DFT results

Hf1 Ir5 Ti4 (P4/mmm, no. 123) was studied in r2SCAN, where its energy of formation equals -0.94 eV/atom. Ba3 Ni1 Zn2 (Pnma, no. 62) was studied in r2SCAN, where its energy of formation equals -0.09 eV/atom. Within r2SCAN, Ba1 Ge6 (Cmcm, no. 63) is found to have an energy of formation of -0.18 eV/atom. MgTi2NiPt2Zn2 (P-4m2) was studied in r2SCAN, where its energy of formation equals -0.59 eV/atom. Ga3 Mg3 Pd2 Ru1 (P-62m, no. 189) was studied in r2SCAN, where its energy of formation equals -0.49 eV/atom. Within r2SCAN, MnAl2 (Fd-3m) is found to have an energy of formation of -0.19 eV/atom. Cu3 S24 Ta14 (P1, no. 1) was studied in r2SCAN, where its energy of formation equals -1.17 eV/atom. Within r2SCAN+rVV10, C13H9N3O2 (P21, no. 4) is found to have an energy of formation of 0.02 eV/atom. Within r2SCAN, Al1 C2 Sb1 Sc4 (P-6m2, no. 187) is found to have an energy of formation of -0.70 eV/atom. Cl4 Cs2 I2 Re1 (I4/mmm, no. 139) was studied in r2SCAN+rVV10, where its energy of formation equals -1.43 eV/atom. At3 Ba4 P1 (Cmmm, no. 65) was studied in r2SCAN+rVV10, where its energy of formation equals -1.48 eV/atom. Ca2Pt2Ga (Immm) was studied in r2SCAN, where its energy of formation equals -1.03 eV/atom.